Simulation summary

a-InGaZnO4 (cooling rate 3 K/ps), O atom (bonded to 2 In, 1 Ga and 1 Zn; 3.63 Å from the defect) at an O vacancy (charge 0; the missing O was bonded to 1 In, 1 Ga and 2 Zn; nearest metals In at 1.5 Å, Ga at 1.8 Å, Zn at 2.2 Å, Zn at 2.7 Å and Ga at 3.5 Å) by r2SCAN (remark: such values missed their lab check; a learned potential made the glass; includes a lasting rearrangement of the glass) -> ¹⁷O NMR quadrupolar coupling parameter C_Q 3.85 MHz, quadrupolar asymmetry parameter η_Q 0.16
alpha-quartz silica, V_Si center, charge -1, spin 1/2, about C1 symmetry, nucleus: Si with 4 O at 1.61 to 1.64 Å, 3.68 Å from the atom with the most spin by PBEsol on HSE06 geometries (remark: this charge is never the stable one; the isotropic part lacks core polarization) -> ²⁹Si Fermi contact term 0.09 MHz, b(²⁹Si) (A∥ = a + 2b) 0.56 MHz